## stannite Cu2CdSnSe4, Sn-site Mn, 1/4 substitution
DFT (PBEsol) results
substitution energy: 0.57 eV

## GeBi2Te4 (R-3m), Bi-site Si, 1/8 substitution
r²SCAN+rVV10 results
substitution energy: 1.27 eV

## TiRh4Zn2Al (P4/mmm), Ti-site vanadium, 1/4 substitution
optB88-vdW results
remark: doubtful: it includes the strain energy of another functional's geometry
substitution energy: 1.31 eV

## ferroelectric LiTaO3 (R3c), B substituting for Li, 1 in 8
DFT (PBEsol) results
substitution energy: 3.97 eV

## SiGe (R3), As substituting for Ge (next to 2 Ge and 2 Si), 1 in 16
HSE06 hybrid DFT results
remark: doubtful: it includes the strain energy of another functional's geometry
substitution energy: 0.19 eV

## La2NiN2 (I4/mmm), N-site O, 1/10 substitution
DFT (PBEsol) results
substitution energy: -3.04 eV

## BaPd6Si4 (P-6m2), Si-site Ga (8-fold site), 1/12 substitution
optB88-vdW results
remark: doubtful: it includes the strain energy of another functional's geometry
substitution energy: -0.40 eV

## BaSbSe2F (P21/c), Rb substituting for Ba, 1 in 8
rev-vdW-DF2 results
remark: doubtful: it includes the strain energy of another functional's geometry
substitution energy: 3.65 eV